Crystal, Space group, System, Method, Surface energy [J/m2]
ordered In0.2Ga0.2Al0.6As, #8, "(0 1 0) face, film 4.1 angstroms in thickness", GGA-PBEsol, 0.60
Sr-Pd-Al compound Sr2PdAl, #160, "(11-20) face, film 13.1 angstroms in thickness", GGA-PBEsol, 0.69